Calculated properties

intermetallic RuTi [#221], Cl_i migration by r2SCAN + harmonic transition-state theory (remark: not checked against measurements; most of the impurity would be trapped at vacancies, so a measured diffusivity would be lower) => log10 of the diffusivity in m²/s (100 °C) -23.5, log10 of the diffusivity in m²/s (400 °C) -15.9, log10 of the diffusivity in m²/s (800 °C) -12.3, activation energy of diffusion (Arrhenius slope at 400 °C) 1.27 eV, log10 of the diffusion prefactor D0 in m²/s (400 °C) -6.3
Mo3Al [Pm-3n], P migration by the interstitial mechanism by PBEsol + harmonic transition-state theory on rescaled r2SCAN geometries and vibrations (remark: not checked against measurements; most of the impurity would be trapped at vacancies, so a measured diffusivity would be lower) => log10 of the diffusivity in m²/s (100 °C) -9.4, log10 of the diffusivity in m²/s (400 °C) -8.2, log10 of the diffusivity in m²/s (800 °C) -7.7, activation energy of diffusion (Arrhenius slope at 400 °C) 0.19 eV, log10 of the diffusion prefactor D0 in m²/s (400 °C) -6.8
an extra N atom in amorphous Ta4N, mean over cells, no tunneling by RPBE + harmonic transition-state theory on rescaled r2SCAN geometries and vibrations (remark: not checked against measurements; exchange with the host's own atoms wasn't searched, and may be easier; for H in metallic glasses such barriers are mostly above the measured ones; a learned potential made the glass; may be off by several orders of magnitude) => log10 of the diffusivity in m²/s (25 °C) -40.0, log10 of the diffusivity in m²/s (100 °C) -33.2, log10 of the diffusivity in m²/s (400 °C) -21.3
tantalum mononitride [#189], B_i migration, in its stable configuration B displaces N and occupies its site, along [001], where diffusion is fastest by r2SCAN+rVV10 + harmonic transition-state theory on rescaled r2SCAN geometries and vibrations (remark: not checked against measurements; one saddle of the network is mostly a move of host atoms, with an assumed prefactor; most of the impurity would be trapped at vacancies, so a measured diffusivity would be lower) => log10 of the diffusivity in m²/s (100 °C) -49.8, log10 of the diffusivity in m²/s (400 °C) -30.4, log10 of the diffusivity in m²/s (800 °C) -21.4, activation energy of diffusion (Arrhenius slope at 400 °C) 3.22 eV, log10 of the diffusion prefactor D0 in m²/s (400 °C) -6.2
additional C atom in a-TaN, average over simulation cells, without tunneling correction by RPBE + harmonic transition-state theory on rescaled r2SCAN geometries and vibrations (remark: not checked against measurements; a most stable site has a host atom moved to another place, and a lower one may have been missed; an unconverged hop may be higher; leaves out a cell with no converged saddle; for H in metallic glasses such barriers are mostly above the measured ones; a learned potential made the glass; may be off by several orders of magnitude) => log10 of the diffusivity in m²/s (25 °C) -73.5, log10 of the diffusivity in m²/s (100 °C) -60.0, log10 of the diffusivity in m²/s (400 °C) -36.1
dititanium nitride [#136], I_i migration, least favorable direction for diffusion, contained in the (001) plane by r2SCAN+rVV10 + harmonic transition-state theory on rescaled r2SCAN geometries and vibrations (remark: not checked against measurements; the lowest interstitial has a host atom off its site, which may take a high barrier to reach; in the undisturbed crystal it would dissolve less, bind to vacancies more strongly and perhaps move faster; the small cell strains the interstitial, raising its energy; the small cell strains the saddle, raising its energy; one saddle of the network is mostly a move of host atoms, with an assumed prefactor; most of the impurity would be trapped at vacancies, so a measured diffusivity would be lower; reaching this path from the most stable site may cost more) => log10 of the diffusivity in m²/s (100 °C) -35.8, log10 of the diffusivity in m²/s (400 °C) -22.8, log10 of the diffusivity in m²/s (800 °C) -16.8, activation energy of diffusion (Arrhenius slope at 400 °C) 2.16 eV, log10 of the diffusion prefactor D0 in m²/s (400 °C) -6.7
NbSi2 [P6222], C migration by the interstitial mechanism, in the fastest direction, within the (001) plane by r2SCAN + harmonic transition-state theory (remark: not checked against measurements) => log10 of the diffusivity in m²/s (100 °C) -21.2, log10 of the diffusivity in m²/s (400 °C) -14.6, log10 of the diffusivity in m²/s (800 °C) -11.5, activation energy of diffusion (Arrhenius slope at 400 °C) 1.11 eV, log10 of the diffusion prefactor D0 in m²/s (400 °C) -6.3